Computed values

A (001) slab of AgCaSb (P4/nmm) was studied in r²SCAN+rVV10, where its surface energy equals 0.56 J/m².

A (0001) slab of Ir$_{5}$Ce$_{2}$B$_{2}$ (R$\bar{3}$m) was studied in DFT (PBE), where its surface energy equals 1.99 J/m².

Within r²SCAN+rVV10, a (112) slab of PdCaH$_{2}$ (P4/mmm) is found to have a surface energy of 0.94 J/m².

A (10$\bar{1}$1) slab of Mo$_{3}$B$_{2}$S$_{9}$ (P$\bar{6}$2m) was studied in r²SCAN+rVV10 (remark: may be polar), where its surface energy equals 1.41 J/m².

Within DFT (r2SCAN), a (103) slab of Pd$_{2}$SrAs$_{2}$ (I4/mmm) is found to have a surface energy of 0.62 J/m².

A (211) slab of antiperovskite SnBa$_{3}$O (Pm$\bar{3}$m) was studied in r²SCAN+rVV10, where its surface energy equals 0.71 J/m².

Within DFT (r2SCAN), a (103) slab of PtPdCaSi$_{2}$ (I4mm) is found to have a surface energy of 1.09 J/m².

A (0001) slab of 2H-WS$_{2}$ (P6$_{3}$/mmc) was studied in r²SCAN+rVV10, where its surface energy equals 0.19 J/m².

Within r²SCAN+rVV10, a (001) slab of SnAl$_{5}$SrCs (P4/nmm) is found to have a surface energy of 0.13 J/m².

Within DFT (r2SCAN), a (101) slab of SnGaIrLaSi (P4/nmm) is found to have a surface energy of 1.05 J/m².

Within DFT (r2SCAN), a (110) slab of Mo$_{3}$BaB$_{3}$ (Pm$\bar{3}$n) is found to have a surface energy of 1.08 J/m².

Within r²SCAN+rVV10, the (101) surface of Zr4Te3 (C2/m) is found to have a surface energy of 0.50 J/m².